Crystal, Symmetry, System, Method, Remark, Result
monoclinic TiCoScSi₂, No. 12, "(0 1 0) face, 3.9-Å-thick slab", r2SCAN+rVV10, -, work function 4.2 eV
tetragonal AgCa₂, No. 139, "(1 0 0) face, 3.7-Å-thick slab", DFT-PBEsol, doubtful, electronic DOS in a window of about ±0.2 eV centered on the Fermi energy 0.614 states/eV per atom
trigonal In₃Ag₈Au, No. 156, "Li-on-Ag substitution (site 7 of 8), 1/32 substitution", r2SCAN+rVV10, doubtful, electronic DOS in a window of about ±0.4 eV centered on the Fermi energy 0.236 states/eV per atom
triclinic WNbS₃Se, No. 1, -, PBEsol+DMFT, -, theoretical energy band gap 0.0 eV